DFT results

With PBE, we obtain for tetragonal ordered W0.5Mo0.5B (I-4m2) a computed electronic band gap of 0.00 eV. Calculations on 4H-CSi (under biaxial strain of +1.5% in the (0001) plane) with GW (G0W0 from PBEsol) yield a computed electronic band gap of 3.09 eV. In experiments on unstrained CSi (4H, P63mc), the band gap is 3.26 eV (below 5 K).